Within B2GP-PLYP-D3(BJ)//ωB97X-D3(BJ), bond scission in a free TeH(SiH3) molecule to form TeH and SiH3 (remark: not checked against measurements) is found to have a D_0 of 2.62 eV.
the first transition state in the aqueous cleavage of the Sn-O bond of Sn(CH3)(OH)2-OSn(OH)2CH3 (a cluster model of a tin-oxo resist) by F⁻ (3 further explicit waters, etchant at 1 mol/L, a path on which the metal first binds the new group; at this point: Sn-F forms) was studied in B3LYP-D4/C-PCM, where its length of the Sn–O bond to the leaving group equals 2.051 Å, its absolute value of the imaginary frequency equals 68 cm-1, its Sn-F distance (forming bond) equals 2.895 Å and its attack angle relative to the bond to the leaving group equals 60 °.
antipolar orthorhombic (Pbca) Hf0.5Zr0.5O2 doped with 6.25 cat.% Ti (coherent with the (001) plane of the polar phase at +2% biaxial strain, in its own most stable orientation, one SQS supercell (Hf15Zr15Ti2O64)) was studied in r2SCAN+rVV10, where its effective coordination number of Ti equals 6.1, its mean bond length around Ti equals 2.048 Å, its effective coordination number of Hf equals 6.8, its mean bond length around Hf equals 2.147 Å, its effective coordination number of Zr equals 6.8 and its mean bond length around Zr equals 2.159 Å.
Within ωB97M-V/C-PCM//B3LYP-D4 with no outer waters, the aqueous ligand substitution [GaF3(H2O)3] + F⁻ → [GaF4(H2O)2]⁻ + H2O (remark: the same calculation in ωB97M-V/SMD missed its lab check) is found to have a decadic logarithm of the complexation constant at 25 °C of 15.3.
An F atom (bonded to Al of the surface; F-surface Al 1.68 Å) of reacted SF6 (split into F3S (on N) and 3 × F (on Al)) on pristine AlN(10-10) (surface concentration Γ = 1.08 nm⁻²) was studied in PBEsol ΔSCF on r2SCAN+rVV10 geometries (remark: not checked against measurements; other products may be lower), where its F 1s CLS vs. S-bonded F in gas-phase SF6 equals -6.04 eV.
One CO2 molecule in amorphous carbon-doped silicon oxide (SiCOH) with a methyl/Si molar ratio of unity (represented by Si22C22O33H66) (guest in the most stable position of one cell, its centre 2.37 Å from the nearest atom of the empty glass, nearest guest–host pair O–H at 2.54 Å) was studied in rev-vdW-DF2 on r2SCAN+rVV10 geometries (remark: not checked against measurements; the glass is a bond-switching model), where its solution energy E_sol (gas-phase reference, negative = bound) equals -0.28 eV.
Within r2SCAN+rVV10, a single Mo adatom on two layers of pseudomorphic Ru on Ir(111) (remark: the program warned about an electronic state; the added element's arrangement is assumed) is found to have a shortest distance to an Ru atom at the most stable adsorption site of 2.34 Å, an adatom height at the lowest-energy site, relative to the outermost atom of the clean surface of 1.67 Å, a Bader charge at the most stable site of 0.49 e, an absolute value of the Hirshfeld-projected spin moment on the adatom, most stable site of 0.00 μ_B and an energy of the hcp hollow relative to the fcc hollow of -0.551 eV.
gaseous Te(SiH3)Cl⁻ (doublet, anion of: chloro(silyl)tellurium) was studied in ωB97X-D3(BJ), where its Hirshfeld charge on Te equals -0.29 e, its summed Hirshfeld charge of the atoms in the silyl ligand equals -0.20 e, its Hirshfeld charge on Cl equals -0.52 e, its spin population (Hirshfeld) of the tellurium atom equals 0.71, its Hirshfeld spin population on the SiH₃ ligand equals 0.04 and its spin population (Hirshfeld) of the chlorine atom equals 0.25.
Within r2SCAN+rVV10, polar orthorhombic (Pca21) ZrO2 with Ce on 6.25% of the cation sites ((001) film at -1% biaxial strain, one quasi-random Zr30Ce2O64 cell, uniform polarization reversal with oxygen crossing the cation planes, through Pbcm) (remark: not checked against measurements) is found to have a polarization reversal barrier of 127.5 meV per formula unit, a total energy change on polarization reversal with the dopant configuration frozen of -0.1 meV per formula unit and a half the switched polarization along c of 67.5 μC/cm2.
w-GaN:B with B at 25% of cation sites (cell relaxed to zero stress, single Ga36B12N48 SQS, all units switched together via the layered hexagonal phase) was studied in DFT (LDA) (remark: not checked against measurements), where its polarization reversal barrier equals 382.2 meV per formula unit and its total energy change on polarization reversal with the dopant configuration frozen equals -0.5 meV per formula unit.
F on O's site in hexagonal La2O3 (space group P-3m1) (charge 0, spin 1/2, on the O site with 6 La at a mean 2.73 Å, about C3v symmetry, nucleus: La with 7 O at 2.37 to 2.86 Å, with the most spin, mean of 3 alike) was studied in r2SCAN on HSE06 geometries (remark: this charge is never the stable one; the defect's images may have set the spin's place), where its ∫(ρ↑ − ρ↓) dV over the atom's Voronoi cell equals 0.091 electrons.
Within ωB97X-D3(BJ), the product complex of the gas-phase ligand exchange Hf(N(CH3)2)4 + AlH3 → HfH(N(CH3)2)3 + AlH2(N(CH3)2) (total electron spin 0) is found to have a ΔS with respect to the free reactants at 298 K and 1 bar of -181.6 J/(mol K), a nitrogen–aluminum interatomic distance for the additional bond joining the reactants of 1.92 Å, an order of the additional nitrogen-aluminum bond between the two reacting species from Mayer analysis of 0.65 and a net Hirshfeld charge on the first reactant moiety of 0.23 e.
the gas-phase dissociative ionization e⁻ + Cu(hfac)(vtms) → Cu(hfac) + SiMe3(vinyl)⁺ + 2 e⁻ (hfac: hexafluoroacetylacetonato, vtms: vinyltrimethylsilane) was studied in ωB97M-V//ωB97X-D3(BJ) (remark: not checked against measurements), where its minimum energy thermochemically required for the reaction at 0 K equals 10.84 eV.
Pt on Ga's site in α-Ga2O3 (space group R-3c) was studied in DFT-HSE06 (remark: a lower state may be missing), where its ZPL position for hole capture by a center of charge 0 equals 3.85 eV, its reorganization energy for hole capture by the q = 0 defect equals 1.48 eV, its average vibrational quantum for hole capture by a center of charge 0 equals 63 meV, its Huang–Rhys factor (lower bound) for hole capture in the 0 charge state equals 23.6, its classical nonradiative hole-trapping barrier (defect charge 0 before capture) equals 0.94 eV and its emission peak energy for radiative hole capture in charge state 0 equals 2.37 eV.
Within r2SCAN+rVV10, a Ru(0001) B step with a triangular microfacet, W at every third edge position and a single Ru adatom at it (remark: the slab's magnetism may be an artefact; the added element's arrangement is assumed) is found to have a step attachment energy at the ascending step edge, relative to the terrace (negative if bound to the step) of -0.685 eV.
Within HSE06-D3(BJ)//r2SCAN+rVV10, the etch step H2O2(g) → H2O (near the surface, with no covalent bond to it) + O (on the site's own Si and its neighbour Si), with the surface's Si-Si parted (the first reaction of H2O2 near the Si-Si back bond of (*Si)(*SiH)2Si(OH)) on hydrogen-terminated silicon (110) with one Si-H bond per top-layer atom (1.25 nm² slab model) (remark: its k-points omit Γ, so the gap may be too wide) is found to have a computed energy gap Eg of the thin slab with its surface states prior to the reaction of 2.51 eV, a highest occupied level of the slab relative to the vacuum level before reaction of -5.63 eV, an E_LUMO (slab, before reaction, vs. vacuum) of -3.12 eV, a computed thin-slab energy gap at the reaction saddle point, taking surface states into account of 1.60 eV and a computed band gap of the thin slab with adsorbed products, including surface states of 2.48 eV.